According to r²SCAN+rVV10, In3TeCl7 in Cm has an electric field gradient Vzz at Te of 1.10 ×10²¹ V/m² and a Te quadrupolar asymmetry parameter ηQ of 0.92.

At the r2SCAN meta-GGA level, Ir4NiLa2As3 in P-4m2 shows a bulk modulus K of 172 GPa.